DFT results

- low-density amorphous InGaZnO₄ (4.75 g/cm³), O atom (neighbours In at 2.16 Å (which has 5 O), Zn at 2.18 Å (4 O), In at 2.24 Å (5 O), In at 2.26 Å (6 O)), defect-free, quenched sample 1, rearranged to a lower form, 1 eV broadening, energy scale calibrated to ZnO's measured peak: r²SCAN with half a core hole (remark: not checked against measurements; a learned potential made the glass) cross section at the 1st of 3 maxima in the O K-edge NEXAFS spectrum 0.98 Mb, cross section at the 2nd of 3 maxima in the O K-edge NEXAFS 1.18 Mb, absolute height of the 3rd of 3 oxygen K-edge absorption peaks 0.45 Mb